{"formula": "cesium cerium indium arsenide Cs2CeIn2As4", "sg": "C2/m", "xc": "r2SCAN + SOC", "spin-splitting energy ΔE (VB) [meV]": 0.00, "valence-band spin-splitting strength αv [eV Å]": 0.00, "conduction-band spin splitting [meV]": 0.00, "conduction band spin splitting parameter αc [eV Å]": 0.00}
{"formula": "C12H15N5O3", "sg": "P-1", "xc": "r2SCAN + SOC", "spin-splitting energy ΔE (VB) [meV]": 0.00, "valence-band spin-splitting strength αv [eV Å]": 0.00, "conduction-band spin splitting [meV]": 0.00, "conduction band spin splitting parameter αc [eV Å]": 0.00}
{"formula": "C4H9CdCl3N2O", "sg": "P21/c", "xc": "r2SCAN + SOC", "spin-splitting energy ΔE (VB) [meV]": 0.00, "valence-band spin-splitting strength αv [eV Å]": 0.00, "conduction-band spin splitting [meV]": 0.00, "conduction band spin splitting parameter αc [eV Å]": 0.00}
{"formula": "Sr2Si5N8", "sg": "Pmn21", "xc": "r2SCAN + SOC", "spin-splitting energy ΔE (VB) [meV]": 2, "conduction-band spin splitting [meV]": 0.00}
{"formula": "sodium thallium indium chloride NaTlInCl3", "sg": "P21/m", "xc": "r2SCAN + SOC", "spin-splitting energy ΔE (VB) [meV]": 0.00, "valence-band spin-splitting strength αv [eV Å]": 0.00, "conduction-band spin splitting [meV]": 0.00, "conduction band spin splitting parameter αc [eV Å]": 0.00}
{"formula": "C20H22Cl2N2O6PdS2", "sg": "P-1", "xc": "r2SCAN + SOC", "spin-splitting energy ΔE (VB) [meV]": 0.00, "valence-band spin-splitting strength αv [eV Å]": 0.00, "conduction-band spin splitting [meV]": 0.00, "conduction band spin splitting parameter αc [eV Å]": 0.00}
{"formula": "niobium iodide NbI4", "sg": "Cmc21", "xc": "r2SCAN + SOC", "spin-splitting energy ΔE (VB) [meV]": 0.00, "conduction-band spin splitting [meV]": 6}
{"formula": "C12N2F10", "sg": "C2/c", "xc": "r2SCAN + SOC", "spin-splitting energy ΔE (VB) [meV]": 0.00, "valence-band spin-splitting strength αv [eV Å]": 0.00, "conduction-band spin splitting [meV]": 0.00, "conduction band spin splitting parameter αc [eV Å]": 0.00}